Computed values

compound; symmetry; case; functional; remark; γ_surf [J/m^2]
Mg4AgIn5(110) slab; #123; 9.1 Å film; GGA-PBEsol; -; 0.69
BaPd8P2; C2/m; (001) surface, 22.5 Å film; MACE-MPA-0 (machine-learned potential); -; 1.11
YBiSe; P4/nmm; (100) surface, 8.4 Å film; GGA-PBEsol; -; 0.50
Ni3Au2CuSn6(10-10) slab; #162; 6.1 Å film; N12; doubtful: it includes the strain energy of another functional's geometry; 0.91
TiPt2Cu(110) slab; #123; 11.4 Å film; EAM (force field); -; 1.92
BaAgP(11-20) slab; #194; 8.9 Å film; SevenNet-l3i5 (machine-learned potential); -; 0.59
Ba5Sr4Mg(110) slab; #123; 12.3 Å film; HSE; doubtful: it includes the strain energy of another functional's geometry; 0.33
V3Ru5(100) slab; #55; 13.0 Å film; vdW-DF-C09; doubtful: it includes the strain energy of another functional's geometry; 3.64
La2Sb(100) slab; #62; 10.3 Å film; r²SCAN; -; 0.93
CrPd2Au6(010) slab; #12; 4.0 Å film; GGA-PBEsol; not the ground state; 1.50
L10 PtHg(110) slab; -; 8.4 Å film; r2SCAN+rVV10; -; 1.30
MgHg2Te3(010) slab; #44; 13.8 Å film; GGA-PBEsol; -; 0.17
wolframite-type ferrous molybdate(001) slab; -; 4.9 Å film; r²SCAN; -; 0.77
Hf6GaBi2(10-10) slab; #189; 19.7 Å film; LDA; doubtful: it includes the strain energy of another functional's geometry; 1.58
Sr3In2P4(001) slab; #58; 8.6 Å film; HSE; -; 0.83
Y2VAsO8(100) slab; #119; 7.1 Å film; SevenNet-0+D3(BJ) (machine-learned potential); -; 0.74
SrPd2P4(100) slab; #139; 10.3 Å film; HSE; doubtful: it includes the strain energy of another functional's geometry; 0.50
Nb3Ru(001) slab; #63; 4.5 Å film; LDA; doubtful: it includes the strain energy of another functional's geometry; 2.78
TiNbWAl(110) slab; #216; 11.2 Å film; LDA; doubtful: it includes the strain energy of another functional's geometry; 2.57
YNiAu; P21/c; (001) surface, 13.7 Å film; r²SCAN; -; 1.49
VPd2Au(11-20) slab; #160; 4.1 Å film; HSE; doubtful: it includes the strain energy of another functional's geometry; 1.44
C54 titanium digermanide(001) slab; #70; 10.9 Å film; r2SCAN+rVV10; doubtful: it includes the strain energy of another functional's geometry; 1.84
niobium diphosphide(010) slab; #12; 4.9 Å film; vdW-DF3-opt2; doubtful: it includes the strain energy of another functional's geometry; 2.13
ordered Cd0.6Zn0.4S0.6Te0.4(010) slab; #8; 6.3 Å film; PET-OMat-S (machine-learned potential); -; 0.27